DFT results

| Compound | Symmetry | Case | Theory | Theoretical electronic band gap of the surface [eV] |
|---|---|---|---|---|
| AgInAl$_4$Se$_8$(100) | C2, #5 | Se-terminated, with AlSe and AgInAl$_2$Se$_4$ beneath | r2SCAN+rVV10 | 1.22 |
| alpha-CoC$_4$N$_6$(010) | - | N-terminated, with 2 C beneath | r2SCAN | 1.17 |
| RbOH(110) | Cmc2$_1$, #36 | H-terminated, with O beneath | r2SCAN | 3.73 |
| AgVTeO$_5$(011) | P2$_1$/c, #14 | AgO-terminated, with Te and O beneath | r2SCAN | 2.44 |
| Ba$_3$V$_4$O$_{13}$(20$\bar{1}$) | C2/c, #15 | O-terminated, with O and VO$_3$ beneath | r2SCAN | 2.97 |
| BaGe$_2$O$_5$(133) | Cmce, #64 | terminated by 2 O (out of Ba$_2$O$_{10}$), with Ba$_2$O$_8$ (out of Ba$_2$O$_{10}$) and 4 Ge beneath | r2SCAN | 2.39 |
| chalcopyrite MgSiP2 | I-42d | (110) surface, ending in P over MgSi | r2SCAN | 1.41 |
| K2HgO2 | I4/mmm | (001) surface, ending in K over O | r2SCAN | 2.49 |
| SrMg$_2$P$_2$(10$\bar{1}$2) | P$\bar{3}$m1, #164 | P-terminated, with Mg beneath | r2SCAN | 1.59 |
| γ-TeO2 | P212121 | (001) surface, ending in O over Te | r2SCAN | 3.49 |
| TcSbO2F8 | P21/c | (001) surface, ending in half a plane of F over half a plane of F, O, F and TcF2 | r2SCAN+rVV10 | 3.72 |
| α-PbO2-type SnO$_2$(023) | - | SnO$_2$-terminated, with SnO$_2$ beneath | r2SCAN | 1.83 |
| NaSr$_3$SbO$_6$(10$\bar{1}$1) | R$\bar{3}$c, #167 | terminated by half a plane of NaSr, with O beneath | r2SCAN | 2.15 |
| alpha′-Ga$_2$S$_3$(010) | Cc, #9 | Ga-terminated, with GaS$_3$ beneath | r2SCAN | 2.33 |
| C$_{12}$H$_8$Br$_2$FeN$_4$(010) | Pnnm, #58 | N-terminated, with H beneath | r2SCAN+rVV10 | 1.09 |
| Ba2Pd(PO4)2 | C2/m | (001) surface, ending in O over O and Ba | r2SCAN | 1.93 |
| YMoO$_4$(11$\bar{1}$) | C2/c, #15 | terminated by half a plane of O, with Mo beneath | r2SCAN+U | 1.08 |
| ZnSnF$_6$(01$\bar{1}$2) | R$\bar{3}$, #148 | terminated by half a plane of F, with 2 F and ZnSn beneath | r2SCAN | 4.40 |
| BaZn$_2$F$_6$(10$\bar{1}$1) | P$\bar{3}$1m, #162 | F-terminated, with F and Zn beneath | r2SCAN | 5.07 |
| sillimanite (Al$_2$SiO$_5$) | - | (001) surface plane, AlSiO$_2$-terminated, with 2 O beneath | r2SCAN | 5.33 |
| Ca$_{10}$Al$_6$Ge$_9$(11$\bar{2}$0) | R$\bar{3}$m, #166 | Ca-terminated, with Ge beneath | r2SCAN | 0.16 |
| CaMg3SiN4 | I41/a | (001) surface, ending in Ca over N | r2SCAN | 2.02 |
| Lu$_3$Al$_5$O$_{12}$(110) | Ia$\bar{3}$d, #230 | terminated by half a plane of Al, with O beneath | r2SCAN | 3.23 |
| MnZr(BO3)2 | R-3 | (0001) surface, ending in half a plane of Mn over BO3 | r2SCAN+U | 3.01 |